When monoclinic Zr₃CoBi intermetallic (P2₁/m) is calculated with PET-OMat-S (machine-learned potential), the arithmetic mean of the Voigt and Reuss shear moduli is 38.69 GPa, the Young's modulus (Voigt–Reuss–Hill average) is 100.8 GPa, the Hill-averaged Poisson ratio is 0.303, the speed of sound (longitudinal, polycrystalline) is 4.053 km/s, the polycrystalline shear wave velocity is 2.156 km/s and the θD^el is 257.5 K.